With transition-state theory on HSE06-D3(BJ)//r2SCAN+rVV10, we obtain for the reaction O-H* + Ru(EtCp)2 → O-Ru(EtCp)* + EtCpH (Ru(EtCp)2 = bis(ethylcyclopentadienyl)ruthenium) at a full inhibitor layer of (3-aminopropyl)triethoxysilane (bound by APTES + H* → SiC7H18NO2* + C2H6O; 0.7 per nm²) on model SiOCH: methylated a-SiO2, 2.8 Si-CH3 nm⁻², 1.4 OH nm⁻² (1.45 nm² cell, gas at 10 Pa) (remark: not checked against measurements; one patch of a glass that a learned potential made; the slab may have a lower form; with estimated vibrations) a log10 of the net rate per site in s⁻¹, ignoring competing reactions (150 °C) of -26.4, a log10 of the net rate per site in s⁻¹, ignoring competing reactions (250 °C) of -20.7 and a log10 of the net rate per site in s⁻¹, ignoring competing reactions (350 °C) of -17.2.